First-principles data

tetragonal CaGa₃Ir (I4mm)
functional: r2SCAN+SOC
density of states within about 0.2 eV of the Fermi level: 0.458 states/eV per atom

Li2NaInCl6 (R3), on the lattice of Li2AgInCl6
functional: PBEsol
static permittivity: 8.2

monoclinic Cd₃PbTe₄ (Cm)
functional: r²SCAN
hole mass (harmonic mean over directions): 0.575 m_e

tetragonal ordered Ti₄FeZn₀.₅Cd₀.₅ (I4/mmm), under uniaxial strain of +1.5% in the [001] direction
functional: r²SCAN
remark: without LO-TO splitting
top optical phonon: 340 cm⁻¹

trigonal Ga₂MnNi₃ (P3̄m1), biaxial ε_∥ = +1.5%, (0001) plane
functional: PBEsol
lowest optical phonon at the zone centre (negative if imaginary): 93.00 cm⁻¹

orthorhombic Au₅Pd (Cmmm)
functional: PBEsol
lowest optical phonon at the zone centre (negative if imaginary): 75.02 cm⁻¹

hexagonal GeO₂
functional: HSE06
lowest optical phonon at the zone centre (negative if imaginary): 117.2 cm⁻¹

Heusler Co2FeSn (Fm-3m)
functional: r²SCAN
lowest optical phonon at the zone centre (negative if imaginary): 181.1 cm⁻¹

MgAl2GeN4 (I-42m)
functional: PET-OMAD-S (machine-learned potential)
energy of formation: -1.07 eV per atom

TaRh (Pmma), on the lattice of MoRh
functional: PET-OMAD-S (machine-learned potential)
lowest optical phonon at the zone centre (negative if imaginary): 35.00 cm⁻¹

monoclinic CaMg₃Se₄ (Cm), at a pressure of 2 GPa
functional: evGW0@PBEsol
calculated smallest direct gap: 3.239 eV

tetragonal Au₂Cu₃ (I4/mmm)
functional: PBEsol
energy of formation: -0.03 eV per atom

rhombohedral GaO₄ScZn (R3m), biaxial ε_∥ = -0.75%, (0001) plane
functional: PBEsol
calculated band gap: 2.34 eV

tetragonal Bi₂SnZn (I4̄2d), under uniaxial strain of +1.5% in the [001] direction
functional: PET-OMat-S (machine-learned potential)
energy relative to the unstrained cell: 0.753 meV/atom
uniaxial stress, positive in tension: 0.456 GPa

tetragonal NNb₂Zr (P4/nmm)
functional: PET-OMAD-S (machine-learned potential)
lowest optical phonon at the zone centre (negative if imaginary): 73.10 cm⁻¹

rhombohedral Cs₃F₄Tl (R3m), biaxial ε_∥ = -2%, (0001) plane
functional: PET-MAD-S 1.6 (machine-learned potential)
energy relative to the unstrained cell: 2.234 meV/atom
mean in-plane stress, positive in tension: -0.676 GPa

trigonal AcLi₂NaP₂ (P3̄m1), biaxial ε_∥ = -4.5%, (0001) plane
functional: PBEsol
calculated band gap: 0.51 eV

monoclinic Br₆Ge₂Pb (C2/m)
functional: PET-MAD-S 1.6 (machine-learned potential)
remark: without LO-TO splitting
top optical phonon: 227 cm⁻¹

triclinic Br₂H₂I₃In (P1)
functional: RS-DDH
calculated band gap: 4.36 eV

MnRuRhGe (F-43m)
functional: HSE12
calculated band gap: 0.00 eV

cubic Ag₄CaPd (F4̄3m)
functional: HSE06
calculated band gap: 0.00 eV

cubic CdNY₃ (Pm3̄m)
functional: PBEsol
energy of formation: -0.95 eV per atom

hexagonal Mg₂RuSn (P6₃/mmc)
functional: PBEsol+DMFT
largest lasting moment of a d shell in the paramagnet: 0.096 μB
largest instantaneous moment of a d shell: 1.349 μB
mass enhancement of the quasiparticles: 1.111

Ga2B4As3Sb3 (P3m1)
functional: MACE-MPA-0 (machine-learned potential)
shear modulus (Hill average): 42.89 GPa
Young's modulus (Hill average): 111.7 GPa
elastic constant C11: 158.5 GPa
elastic constant C12: 64.73 GPa
elastic constant C13: 56.02 GPa
elastic constant C33: 174.1 GPa

tetragonal ordered AlP₀.₇₅As₀.₂₅ (P4̄m2), biaxial ε_∥ = -1%, (001) plane
functional: HSE06
calculated band gap: 1.99 eV

tetragonal Ga₂MgSrZn (I4̄m2), at a pressure of 4 GPa
functional: PBEsol
volume: 20.0 Å³ per atom

tetragonal As₂Mg (I4₁22), at a pressure of 2 GPa
functional: r²SCAN
lattice constant a: 7.803 Å
lattice constant c: 4.557 Å
density: 4.170 g/cm³
mean distance to the nearest neighbour: 2.512 Å
shortest distance from As to its first shell of neighbours: 2.454 Å
longest distance from As to its first shell of neighbours: 2.626 Å

ScIrAg6 (Fm-3m)
functional: PBEsol
remark: without LO-TO splitting
top optical phonon: 203 cm⁻¹

hexagonal CsSe₄TlY₂ (P6̄m2)
functional: r²SCAN
density: 5.597 g/cm³
mean distance to the nearest neighbour: 3.031 Å
lattice constant a: 4.203 Å
lattice constant c: 16.12 Å
mean distance from the Tl site to its 6 nearest neighbours: 3.338 Å

trigonal Cu₃In₂Ni (P3̄m1), biaxial ε_∥ = +1.2%, (101̄0) plane
functional: PBEsol
density of states within about 0.2 eV of the Fermi level: 0.307 states/eV per atom
energy relative to the unstrained cell: 1.739 meV/atom
mean in-plane stress, positive in tension: 1.676 GPa

rhombohedral Ba₂CuIr (R3m), biaxial ε_∥ = +0.75%, (0001) plane
functional: PBEsol
remark: doubtful
mean Fermi velocity: 2.756 10⁵ m/s

tetragonal Ag₃InMg₄ (P4/mmm)
functional: SCAN+rVV10
volume: 18.3 Å³ per atom